DFT results

Calculations on the neutral Si vacancy (VSi) (site 7 of 7) in Si$_7$C$_3$Ge$_4$ (Cm, No. 8) (42-atom cell, from the pure elements) with PBEsol yield an energy of formation of 1.24 eV.
Calculations on a Hf atom occupying an Al lattice site (HfAl) (site 2 of 3) in FeAl$_6$ (Cmcm, No. 63) (1 in 24) with HSE06 yield a substitution energy E$_{sub}$ of -0.17 eV.